Task: estimate the HSE06 result for an ordered In₀.₇₅Ga₀.₂₅As₀.₂₅Sb₀.₇₅(112̄0) slab in R3m (8.9 Å slab).
Answer: computed band gap 1.32 eV

Task: estimate the WC result for a La₃Pt₂Cu₄(001) slab in C2/m (8.0 Å slab).
Answer: computed band gap 0.00 eV

Q: What does HSE06 give for the (10-10) surface of Ba7Sr4Ca in P-3m1 (17.5 Å film)?
A: The computed band gap is 0.00 eV.

Task: estimate the r²SCAN result for BeCd₂ZnS₄ in R3m.
Answer: computed band gap 2.01 eV